PBE0-D3(BJ)/SMD//B3LYP-D4 predicts that the breaking of the silicon-silicon bond in Si(OH)₃-SiH₃ (a molecular model of silicon) by H₃PO₄ under aqueous conditions (microsolvated by 3 extra waters, 1 mol/L etchant, associative route) (remark: this method missed its lab check) has a Gibbs free energy barrier at 25 °C (largest rise from the reactants or any preceding minimum) of 94.5 kJ/mol and a log10 of the per-bond transition state theory rate in s⁻¹ at 25 °C in 1 M etchant of -3.8. r²SCAN+rVV10//rev-vdW-DF2 predicts that the reaction CH2CH(CH2)O* + O* → CH2CH(CH)O* + OH* on Ir(111) (remark: not checked against measurements) has a ΔE_rxn (species adsorbed separately) of 0.72 eV. HSE06 on r²SCAN geometries predicts that a Ga atom (neighbours O at 1.88, 1.91, 1.93 and 2.09 Å; H at 1.69 Å; nearest metal Ga at 2.84 Å; 1.69 Å from the defect) at an O vacancy holding one H (charge 0; as H on metal; the missing O was bonded to 3 Ga; nearest metals Ga at 1.6 Å, Ga at 1.8 Å, Ga at 2.0 Å, Ga at 3.2 Å and Ga at 3.4 Å) in Ga₂O₃ in the amorphous phase (remark: a learned potential made the glass; this form is never the stable one in HSE06) has a s-orbital spin population in the atom's PAW sphere of 0.052 electrons, a p-electron spin moment of the atom within its PAW sphere of 0.052 electrons and a l = 2 spin population in the atom's PAW augmentation sphere of 0.011 electrons. HSE06 gives O vacancy with added F near the amorphous Al₂O₃/amorphous InGaZnO₄ interface (in the amorphous InGaZnO₄, 0.7 Å away from interface 2) (remark: one site in one model; a lower structure may be missing; includes a wider rearrangement of the stack; not checked against measurements) a binding energy versus interstitial F 6.3 Å into amorphous InGaZnO₄, positive if bound, n-type limit with EF at the a-InGaZnO₄ CBM of 2.30 eV. HSE06 on r²SCAN geometries gives an H atom (neighbours Zn at 1.77 Å (which has 4 O), In at 1.95 Å (5 O), In at 2.29 Å (5 O); nearest O at 2.77 and 2.81 Å) at an O vacancy holding one H (charge +1; as H on metal; the missing O was bonded to 2 In and 1 Zn; nearest metals Zn at 1.8 Å, In at 2.0 Å, In at 2.3 Å, In at 3.3 Å and Zn at 3.5 Å) in amorphous InGaZnO_x (In/Ga/Zn molar ratio 2/1/3) (remark: such values missed their lab check, which had only other elements; a learned potential made the glass) an electric quadrupole coupling constant C_Q of the ²H nucleus of -0.037 MHz and an asymmetry ηQ of the quadrupole coupling tensor of 0.74. TASK predicts that oxygen vacancy with 2 incorporated hydrogen atoms near the interface of amorphous Al₂O₃ on amorphous InGa₃Zn₂O₈ (in the amorphous InGa₃Zn₂O₈, 0.3 Å away from interface 1) (remark: one site in one model; a metastable level in HSE06; the glass itself may hold the carrier; the same calculation in HSE06 missed its lab check) has a +1/0 CTL referenced to the VBM of amorphous InGa₃Zn₂O₈ of 0.49 eV. PBE0-D3(BJ)//ωB97X-D3(BJ) predicts that the gas-phase dissociative ionization e⁻ + MoO(OMe) → MoO + OCH3⁺ (rearranged) + 2 e⁻ (remark: not checked against measurements) has a thermochemical threshold Eth(0 K) of 11.69 eV. rev-vdW-DF2 on r²SCAN+rVV10 geometries predicts that one Kr atom in ZrO₂ glass (passing through a ring of 5 Zr and 5 O at one periodic cell's bottleneck, centred 1.12 Å from the nearest atom of the undisturbed structure, closest contact 2.48 Å between Kr of the gas and O of the glass) (remark: not checked against measurements; a learned potential made the glass; bonds of the glass change; one of the path's saddles is unconfirmed, so the barrier may be too low; a lower path may be missing) has a permeation activation energy EP (maximum along the most favorable pathway through the glass, measured from the free gas) of 5.93 eV and a diffusion activation energy ED (maximum along the most favourable pathway through the glass, measured from the most stable site) of 4.25 eV. LAK on r²SCAN geometries gives an O atom (bonded to 1 In, 1 Ga and 2 Zn; 2.94 Å from the defect) at an O vacancy (charge 0; the missing O was bonded to 1 In and 3 Zn; nearest metals Zn at 1.6 Å, Zn at 1.8 Å, In at 1.9 Å, Zn at 2.5 Å and Ga at 3.3 Å) in InGaZnO₄ in the amorphous phase (remark: such values missed their lab check; a learned potential made the glass) a NQCC C_Q for ¹⁷O of 2.98 MHz. RPBE ΔSCF on r²SCAN+rVV10 geometries gives a surface Ti atom (bonded to 5 N, and to O of the adsorbate; 0.1 Å above the adsorbate-free surface's top heavy atom) beside intact adsorbed NO on pristine TiN (100) facet (surface coverage 0.86 nm⁻²) (remark: its lab check passed, but had no case like this; its calibration, in a metal, may not carry over) a Ti 2p3/2 core-electron binding energy (CEBE) from EF on a scale anchored to one measured line of 455.20 eV. optB88-vdW//rev-vdW-DF2 gives the reaction SiCH3* → CH3* + Si* on Si-terminated CoSi2(111) precovered with 16.1 Si per nm² (1.12 nm² cell) (remark: the same calculation in rev-vdW-DF2 missed its lab check on clean surfaces' barriers) a reaction barrier measured from the adsorbed reactant of 1.86 eV, a reverse barrier height, Eb,rev, from products at infinite separation on the surface of 2.15 eV and a ΔΔE_TS (covered − clean, each vs. gas phase) of 1.08 eV. optB88-vdW//rev-vdW-DF2 predicts that θ-CuAl₂(001) slab with Al termination and a N(CH₃)₃ adsorbate layer (slab cell with a surface area of 1.46 nm²) (remark: not checked against measurements) has an average E_ads at 0.7 adsorbates/nm², negative for exothermic adsorption of -1.04 eV, an average E_ads at 1.4 adsorbates/nm², negative for exothermic adsorption of -0.99 eV, an average E_ads at 2.1 adsorbates/nm², negative for exothermic adsorption of -0.96 eV and an average E_ads at 2.7 adsorbates/nm², negative for exothermic adsorption of -0.93 eV. r²SCAN+rVV10 gives a free-standing (001) film of 2 cation layers cut from polar orthorhombic (Pca21) Hf0.5Zr0.5O2 (polar axis c, Hf and Zr in alternate planes, in-plane lattice relaxed, with areas as cut, bare, faces named by its polarization as cut) (remark: this method missed its lab check; the film left that phase as it relaxed, and what it became depends on the search) an interlayer relaxation between cation layers 1 and 2 relative to the bulk (numbered from the positive polar surface) of -5.1 %. rev-vdW-DF2//r²SCAN+rVV10 predicts that MeOH adsorbed on bare α-Al2O3(0001) (molecular adsorbate, areal density 0.73 nm⁻²) has an adsorption energy, defined as E(adsorbate/surface) − E(surface) − E(free adsorbate) of -1.46 eV. B2GP-PLYP-D3(BJ)//ωB97X-D3(BJ) gives the gas-phase dissociation Rh(MeCp)2 → Rh(MeCp) + MeCp (remark: not checked against measurements) a bond dissociation energy D_0 of 4.21 eV. optB88-vdW//r²SCAN+rVV10 predicts that the reaction [C4H9N]H* + HfCp(NMe2)3 → [C4H9N]Hf(C5H5)(NMe2)2* + HNMe2 (HfCp(NMe2)3 = (cyclopentadienyl)tris(dimethylamido)hafnium) at a full inhibitor layer of butylamine (bound by BuNH2 + OH* → C4H10N* + H2O; 4.2 per nm²) on non-crystalline HfO₂ with 6.7 surface OH groups per square nanometer (in-plane cell area 1.19 nm²) (remark: not checked against measurements; a higher saddle may lie on the way; one patch of a glass that a learned potential made) has a transition-state energy relative to the separated reactants of 1.96 eV and an ETS − EIS, with the adsorbed state as initial state (IS) of 3.08 eV.